CaYAgSe3 (No. 11) | r2SCAN | principal EFG component V_zz at the Ag site 4.21 ×10²¹ V/m² | EFG asymmetry parameter η at the Ag site 0.04 | principal EFG component V_zz at the Ca site -1.14 ×10²¹ V/m² | EFG asymmetry parameter η at the Ca site 0.50 | Ca quadrupolar coupling constant C_Q (absolute value) 1.13 MHz | highest NQR transition frequency for Ca 0.235 MHz
Pd8ZnIn2 (No. 12) | r2SCAN | principal EFG component V_zz at the Zn site -1.57 ×10²¹ V/m² | EFG asymmetry parameter η at the Zn site 0.80 | Zn quadrupolar coupling constant C_Q (absolute value) 4.64 MHz | highest NQR transition frequency for Zn 1.27 MHz | principal EFG component V_zz at the In site -4.85 ×10²¹ V/m² | EFG asymmetry parameter η at the In site 0.40
Ac2Pu2O7 (No. 227) | r²SCAN+U | principal EFG component V_zz at the Ac site -29.1 ×10²¹ V/m² | EFG asymmetry parameter η at the Ac site 0.24
V2Pd9Zn (P4/mmm) | r2SCAN | principal EFG component V_zz at the V site -1.45 ×10²¹ V/m² | EFG asymmetry parameter η at the V site 0.00 | V quadrupolar coupling constant C_Q (absolute value) 1.83 MHz | highest NQR transition frequency for V 0.392 MHz | principal EFG component V_zz at the Zn site 0.87 ×10²¹ V/m² | EFG asymmetry parameter η at the Zn site 0.00